DFT results

Pt₄Al₃GaGe₄ in #215; PET-MAD-S 1.6 (machine-learned potential); formation energy per atom -0.64 eV/atom
Cs₂Co₄Se₃S in #38; optB86b-vdW (remark: doubtful: it includes the strain energy of another functional's geometry); formation energy per atom -0.57 eV/atom
ordered Si₀.₅Sn₀.₅ in #115; PET-OMAD-S (machine-learned potential); formation energy per atom 0.14 eV/atom
Zr₄PdAu in #65; AM05 (remark: doubtful: it includes the strain energy of another functional's geometry); formation energy per atom -0.44 eV/atom
Sr₂ScO₄ in #139; SevenNet-0 (machine-learned potential); formation energy per atom -2.83 eV/atom
LiVOsSi in #216; r2SCAN; formation energy per atom -0.55 eV/atom
MgZnSn₂As₄ in #82; rev-vdW-DF2; formation energy per atom -0.23 eV/atom
Y2Pd4AlGa3 in Amm2; HSE06; formation energy per atom -0.94 eV/atom
Sc2CdIn in Fm-3m; SevenNet-0 (machine-learned potential); formation energy per atom -0.41 eV/atom
Mg₃Hf₃Ir₃InGa₂ in #44; HSE06; formation energy per atom -0.63 eV/atom
Pb₂GeSSe₂ in #107; r2SCAN; formation energy per atom -0.48 eV/atom
SrBi₂ZrO₆ in #146; SevenNet-0 (machine-learned potential); formation energy per atom -2.21 eV/atom
HfSn₂PtS₈ in #12; r2SCAN; formation energy per atom -0.79 eV/atom
Cs₂KLa₃Te₆ in #12; r2SCAN; formation energy per atom -1.76 eV/atom
Ti₃GaB in #221; PBEsol; formation energy per atom -0.44 eV/atom
CsLiSe in #187; LDA; formation energy per atom -1.20 eV/atom